Calculated properties

crystal; space group; case; theory; remark; result
Y3Au2Al3; No. 157; Pd_{Au} defect, 1 out of 6; LDA; doubtful: it includes the strain energy of another functional's geometry; substitution energy -0.15 eV
Y2CBr2; No. 166; isolated sheet, thickness 1 layer; PET-OMAD-S+D3(BJ) (machine-learned potential); -; cleavage energy 0.46 J/m²
Mg4In5Ga; -; (001) film, about 14 Å thick (on the ordered crystal's own axes), with Pb for the outermost In; HISS; -; calculated band gap 0.00 eV
Cd6Se5Te; Pm; Ga substituting for Cd (site 5 of 6), 1 in 12; LDA; doubtful: it includes the strain energy of another functional's geometry; substitution energy 0.37 eV
tungsten dinitride (10-11); No. 181; film thickness 11.9 Å; HISS; -; calculated band gap 0.87 eV
ScTiCo2 (110); No. 225; film thickness 4.3 Å; PBEsol; -; net magnetic moment 0.00 μB per atom
Cd5Zn2Se3Te4; P1; -; GW (G₀W₀@HSE06); -; "calculated widest gap near the Fermi level 1.733 eV; calculated gap between filled and empty levels 1.733 eV"
paramelaconite (Cu4O3); -; N_{O} defect (site 1 of 2), with 8.33% nitrogen; r2SCAN+D3(BJ); -; "density of states within about 0.4 eV of the Fermi level 0.230 states/eV per atom; spin polarisation near the Fermi level -36.99 %; net spin moment of the cell 1.001 μB; largest spin moment on one atom 0.575 μB"
Ta2Sn; No. 139; Ti_{Ta} defect, 1 out of 18; r2SCAN+SOC; doubtful: it includes the strain energy of another functional's geometry; substitution energy -0.52 eV
La3Pd2Ag; No. 167; La_{Ag}^{0} defect, 24-atom cell, chemical potentials of the pure elements; PET-MAD-S 1.6 (machine-learned potential); -; formation energy 1.34 eV
Pd2AuBi4; No. 166; -; r2SCAN; -; "lattice constant a 4.594 Å; lattice constant c 28.82 Å"
V2CrGaO6; R3; neutral V vacancy (site 2 of 2), 40-atom cell, from the pure elements; HSE06; doubtful: it includes the strain energy of another functional's geometry; formation energy 5.61 eV
Mg2Y3In; No. 164; Cd_{In} defect, with 25% cadmium; LDA; -; density of states within about 0.4 eV of the Fermi level 0.912 states/eV per atom
SrMgZnGe2; I-4m2; (100) surface, 4.4 Å film; PET-MAD-S 1.6 (machine-learned potential); -; surface energy 0.85 J/m²
delta′-strontium metasilicate; -; H_{O} defect (site 3 of 6), 1 out of 24; PBEsol; -; substitution energy 6.68 eV
Ti2Pd5; No. 2; V_{Ti}^{0} defect, calculated in a cell of 28 atoms; r2SCAN; -; density of states within about 0.4 eV of the Fermi level 0.677 states/eV per atom
Y3ScO; No. 221; V_{Y}^{0} defect, calculated in a cell of 35 atoms; r2SCAN; -; "mean outward shift of the defect site's first shell of neighbours 0.246 Å; largest shift of a host atom 0.246 Å"
Ti3Pt2NiSi3 (11-20); No. 156; film thickness 6.1 Å; r2SCAN; -; "mean distance to the nearest neighbour 2.389 Å; distance between the film's outermost nuclei 4.242 Å; shortest distance between two atoms 2.289 Å"
ScPdP; No. 157; -; HSE06; doubtful: the average over energy may be far from the value at the Fermi level itself, and can even change the other way; density of states within about 0.4 eV of the Fermi level 0.117 states/eV per atom
Ba2CaB2Se5S; No. 1; -; PBEsol; doubtful; mean electron effective mass 0.88 electron masses
Sr2SeBr2; No. 166; isolated sheet, number of layers: 2; HSE06+D3; -; cleavage energy 0.13 J/m²
BaSrPtGe; No. 160; -; PBEsol+SOC; -; density of states within about 0.4 eV of the Fermi level 0.773 states/eV per atom
Hg3Mg6SeS5Te3; No. 157; -; HSE06; -; formation energy -0.99 eV per atom
Ti5Al11; No. 99; V_{Al}^{0} defect (site 5 of 7), calculated in a cell of 32 atoms; PBEsol; -; density of states within about 0.4 eV of the Fermi level 0.517 states/eV per atom
RuRhAl12; No. 38; Rh_{i}^{0} defect, calculated in a cell of 28 atoms; BEEF-vdW; -; density of states within about 0.4 eV of the Fermi level 0.333 states/eV per atom
Hf2Zr3Al; Amm2; -; LAK; -; density of states within about 0.4 eV of the Fermi level 0.751 states/eV per atom
BaLaPt8B2; P6/mmm; neutral B-on-Pt antisite (6-fold site), 36-atom cell, from the pure elements; HSE06; doubtful: it includes the strain energy of another functional's geometry; formation energy 2.02 eV
ZrCrMo5P4; Amm2; -; PBEsol+DMFT; -; "largest lasting moment of a d shell in the paramagnet 1.677 μB; largest instantaneous moment of a d shell 2.485 μB"
Pd5Au2Cu; No. 55; Li_{Pd} defect (site 3 of 3), 1 out of 20; HSE06; -; density of states within about 0.4 eV of the Fermi level 0.527 states/eV per atom
PdZn5 (10-10); No. 189; film thickness 16.3 Å; PET-OMAD-S (machine-learned potential); -; surface energy 1.19 J/m²
ilmenite-type magnesium metastannate; -; -; r2SCAN; -; "shear modulus (Hill average) 85.89 GPa; Young's modulus (Hill average) 219.0 GPa; elastic constant C11 310.4 GPa; elastic constant C12 130.0 GPa; elastic constant C13 86.97 GPa; elastic constant C33 249.7 GPa"
B2 rhodium aluminide; -; Ge_{Rh} defect, 1 out of 32; r2SCAN+rVV10+SOC; -; density of states within about 0.4 eV of the Fermi level 0.305 states/eV per atom